Calculated properties

| Crystal | Symmetry | System | Method | Remark | Result |
|---|---|---|---|---|---|
| bixbyite In$_{2}$O$_{3}$ | #206 | complex of a Mo-on-In substitution and a vacancy on the In sublattice (Mo$_\text{In}$–V$_\text{In}$), Q = 0 e, one In site with CN = 6, d(In–O) = 2.18 Å, the other with CN = 6, d(In–O) = 2.13–2.23 Å | DFT (r2SCAN) | such values missed their lab check | initial-state O 1s binding-energy shift from the perfect crystal (one atom 1.4 Å from the defect's centre) 1.30 eV; initial-state O 1s binding-energy shift from the perfect crystal (one atom 1.5 Å from the defect's centre) 0.61 eV; initial-state O 1s binding-energy shift from the perfect crystal (one atom 2.8 Å from the defect's centre, the 3rd highest in value of 3 sorts there) -0.80 eV; initial-state O 1s binding-energy shift from the perfect crystal (one atom 2.8 Å from the defect's centre, the 2nd highest in value of 3 sorts there) 0.40 eV; initial-state O 1s binding-energy shift from the perfect crystal (one atom 2.8 Å from the defect's centre, the highest in value of 3 sorts there) 0.97 eV; initial-state O 1s binding-energy shift from the perfect crystal (one atom 3.0 Å from the defect's centre, the lower in value of 2 sorts there) -0.81 eV |
| clean Rh(111) | - | C atom (in C5H5Co; bonded to H, 2 C and Co; one of 5 alike) of the adsorbed product of the step Co(C5H5)(CO)* → Co(C5H5)* + CO* (earlier: CoCp(CO)2 dissociates at its bond to CO), coverage 1.01 × 10¹⁴ cm⁻² | PBEsol ΔSCF on r²SCAN+rVV10 geometries | its lab check passed, but had no case like this; may be in another magnetic state; the product may have lower forms | core-level C 1s binding energy (from the Fermi level, calibrated to one measured line) 284.00 eV |
| vacant O site near the interface of the Hf$_{0.5}$Zr$_{0.5}$O$_{2}$/SiO$_{2}$ stack on the (001) face of Si | - | Si(001)/a-SiO$_{2}$, lower interface (#4), 1.0 Å into the SiO$_{2}$, bonded to 2 Si | TASK | one site in one model; one charge is only metastable; not converged with the cell's size; the same calculation in HSE06 missed its lab check | transition level above valence band of Si (+2/0) -0.64 eV |
| AlN | - | complex of a Mg-on-Al substitution and a Sc-on-Al substitution (Mg$_\text{Al}$–Sc$_\text{Al}$), charge 0, spin 1/2, about Cs symmetry, nucleus: Al with 4 N at 1.87 to 1.91 Å, 1.91 Å from the atom with the most spin, mean of 2 alike | PBEsol on HSE06 geometries | the isotropic part lacks core polarization | isotropic ²⁷Al hyperfine coupling a -15.5 MHz; axial ²⁷Al hyperfine coupling b (A∥ = a + 2b) 0.63 MHz |